formula & space group & case & theory & result \\
\hline
H$_{6}$LiMnSr$_{2}$ & #225 & - & r²SCANh & net magnetization 0.00 μB per atom \\
half-Heusler AsCoTi & - & - & r²SCAN & ρ 7.00 g/cc; E$_{hull}$ (compound itself excluded from the hull) -153 meV/atom; atomisation energy per atom 4.95 eV atom⁻¹ \\
CsHNb$_{2}$O$_{6}$ & #9 & - & r²SCAN & formation energy per atom -2.57 eV atom⁻¹ \\
Y2IrBr2 & P63/mmc & - & vdW-DF3-opt2 & ρ 6.51 g/cc; E$_{hull}$ (compound itself excluded from the hull) 104 meV/atom; density of states at the Fermi level 0.75 per eV per atom \\
orthorhombic dichromium boride & - & - & r²SCAN & formation energy per atom -0.22 eV atom⁻¹ \\
C$_{3}$CoThY$_{3}$ & #44 & - & PBEsol, at 300 K with vibrations & atomic volume at 300 K with phonon contributions (PBEsol) 18.06 Å3/atom \\
Cu2PtBr6 & R-3 & - & r²SCAN+rVV10 & ρ 5.91 g/cc; E$_{hull}$ (compound itself excluded from the hull) 13 meV/atom; atomisation energy per atom 2.95 eV atom⁻¹ \\
I$_{5}$Li$_{4}$Na & #36 & - & r²SCAN+rVV10 & ρ 3.35 g/cc; E$_{hull}$ (compound itself excluded from the hull) 24 meV/atom; atomisation energy per atom 2.85 eV atom⁻¹ \\
TlCu2Te2 & I4/mmm & - & r²SCAN, intrinsic part, bands filled at 300 K & r2SCAN SHC 41 ħ/e S/cm; r2SCAN spin Hall conductivity with spin polarization parallel to the spin current 127 ħ/e S/cm \\
CeLi$_{4}$Si$_{2}$ & #166 & - & r²SCAN+rVV10 & formation energy per atom -0.37 eV atom⁻¹ \\
zirconyl sulfate (ZrO(SO$_{4}$)) & #129 & - & r²SCAN & ρ 3.75 g/cc; E$_{hull}$ (compound itself excluded from the hull) 43 meV/atom; atomisation energy per atom 5.63 eV atom⁻¹ \\
CuGaPdRh & #216 & - & GGA-PBEsol & average volume per atom 13.2 Å3/atom \\
IrY$_{3}$ & #62 & - & r²SCAN & formation energy per atom -0.60 eV atom⁻¹ \\
carbon tetraiodide (CI$_{4}$) & #121 & - & r²SCAN with spin-orbit coupling & E$_{inv}$ (r2SCAN, negative for inverted bands) 1.38 eV \\
Mg$_{2}$PPt & #194 & - & GGA-PBEsol & net magnetization 0.00 μB per atom \\
LuN$_{2}$Ta & #160 & temperature: 300 & Boltzmann equation in r²SCAN & average lattice thermal conductivity at 300 K (r2SCAN) 80.0 W/(m K) \\